When Ta2W4Ga7B (space group C2) is calculated with PET-OMAD-S (machine-learned potential), the volume is 14.7 Å³ per atom.
When the (001) surface of Co8Ga (space group I4/mmm) (5.2 Å film) is calculated with hybrid DFT (HSE06), the calculated band gap is 0.00 eV.
We ran MS1 on a neutral Hf-on-Ta antisite in Hf3Ta2C5 (space group C2/m) (30-atom cell) and found that its density of states within about 0.4 eV of the Fermi level is 0.230 states/eV per atom.
We ran DFT (r2SCAN) on the (110) surface of Sc4RuAg3 (space group P4/mmm) (6.9 Å film) and found that its surface energy is 1.40 J/m².